Within r2SCAN, trigonal CsMo₃O₈ in P3̄m1 is found to have a largest atomic moment of 1.38 μB, a magnetisation of 0.00 T and a lead of parallel spins over the best other order of -62 meV per magnetic atom.
Within r2SCAN+rVV10, cubic FrCsSn₂I₆ in Fm3̄m is found to have a magnetic moment of 0.00 μB/atom.
Within r2SCAN, CaMnSb2 in P4/nmm is found to have a largest atomic moment of 4.11 μB, a magnetisation of 0.00 T, a size of the spin polarisation at Fermi level of 0.0 % and a lead of parallel spins over the best other order of -313.7 meV per magnetic atom.
Within r2SCAN, orthorhombic WMnP in Pnma is found to have a density of 11.90 g/cm³, an energy above competing phases of 109 meV/atom, a cohesive energy of 5.17 eV/atom and a states at Fermi level of 0.64 per eV per atom.
Within r2SCAN+rVV10, Cs3Ag2Cl5 in P-4m2 is found to have a magnetic moment of 0.00 μB/atom.
trigonal Rb₄Hf₅O₁₂ in P3̄m1 was studied in HSEsol, where its magnetic moment equals 0.00 μB/atom.
Within HSE06, CsCl-type sodium fluoride is found to have a computed least direct gap of 8.68 eV. In the lab, NaF (Fm-3m) shows a band gap of 11.5 eV (approximate value).
Within r2SCAN+rVV10, trigonal Co₂TiTa₂Te₄ in P3̄m1 is found to have a volume of 24.0 Å³/atom.
Within r2SCAN, orthorhombic Mg₂MnGe₂ in Cmcm is found to have a largest atomic moment of 3.57 μB, a magnetisation of 0.00 T, a size of the spin polarisation at Fermi level of 0.0 % and a lead of parallel spins over the best other order of -96 meV per magnetic atom.
FeN in Fm-3m was studied in r2SCAN, where its largest atomic moment equals 3.58 μB, its magnetisation equals 0.00 T, its size of the spin polarisation at Fermi level equals 0.0 % and its lead of parallel spins over the best other order equals -62.3 meV per magnetic atom.
Within r2SCAN, tetragonal CsAuBrCl₂ in P4/mmm is found to have a magnetic moment of 0.00 μB/atom.
Within r2SCAN, cubic Mn₃As₂ in Pn3̄m is found to have a formation energy of -0.33 eV/atom.
Within r2SCAN, monoclinic CrThS₃ in P2₁/m is found to have a magnetic moment of 0.00 μB/atom.
Within r2SCAN+rVV10, AgSe2Br6 in P-1 is found to have a largest atomic moment of 0.17 μB, a magnetisation of 0.00 T and a lead of parallel spins over the best other order of -16 meV per magnetic atom.
triclinic Sr₂Bi₃Fe₃O₁₂ in P1 was studied in r2SCAN, where its magnetic moment equals 0.25 μB/atom.
Within r2SCAN, trigonal ZrTe₃I₂O₁₈ in P3̄ is found to have a magnetic moment of 0.00 μB/atom.
Within rev-vdW-DF2, trigonal CdInS₂Cl in P3m1 (spin polarisation off) is found to have a volume of 23.0 Å³/atom.
Ca3Rh8B6 in Fmmm was studied in PBE, where its shear modulus equals 88.2 GPa and its Young's modulus equals 225 GPa.
orthorhombic RbZnIn₂P₃ in Ama2 was studied in r2SCAN, where its formation energy equals -0.43 eV/atom.
Within r2SCAN, tetragonal Pt₂ZrS₄ in I4₁/a is found to have a shear modulus of 41 GPa and a Young's modulus of 111 GPa.
Within r2SCAN+rVV10, hexagonal UPuBr₆ in P6̄ is found to have a formation energy of -1.86 eV/atom.
RbAg2Br3 in Cmc21 was studied in r2SCAN+rVV10, where its formation energy equals -0.92 eV/atom.
tetragonal manganese(II) chloride in P4₂/mnm was studied in r2SCAN+U+rVV10, where its volume equals 22.4 Å³/atom.
Within r2SCAN, silver orthoborate-II is found to have a formation energy of -1.02 eV/atom.
cubic NH₄I in P4̄3m was studied in HSE06, where its computed band gap equals 4.44 eV.
monoclinic AlHAsO₄(OH) in Cc was studied in r2SCAN+rVV10, where its volume equals 9.5 Å³/atom.
triclinic AuIrF₆ in P1̄ was studied in r2SCAN, where its density equals 7.34 g/cm³, its energy above competing phases equals 31 meV/atom and its cohesive energy equals 3.38 eV/atom.
LiFeSi₂O₆ clinopyroxene in P2₁/c (element: Li) was studied in PBEsol+U+V (each end's U and V by linear response), where its mean voltage for removing all the Li, by PBEsol+U+V equals 5.32 V.
triclinic ScCrTi₂O₆ in P1 was studied in r2SCAN+U, where its largest atomic moment equals 2.42 μB, its magnetisation equals 0.00 T and its lead of parallel spins over the best other order equals -24 meV per magnetic atom.
hexagonal RbCr₂AsSe₂ in P6̄m2 (transition: Néel) was studied in r2SCAN+rVV10 fit to orders, where its Curie-Weiss temperature by the fit to orders equals 16 K, its magnon bandwidth by the fit to orders equals 156 meV and its magnon speed by the fit to orders equals 25.5 km/s.
hexagonal barium monoferrite in P6₃22 was studied in PBE, where its density equals 4.57 g/cm³, its energy above competing phases equals -72 meV/atom and its cohesive energy equals 5.30 eV/atom. Experimentally, BaFe2O4 (hexagonal, P63/mmc) has a density of 4.78 g/cm³ (298 K, X-ray).
SrCa2MoO6 in R3 was studied in an optimally tuned hybrid with spin-orbit coupling, where its computed band gap equals 4.65 eV.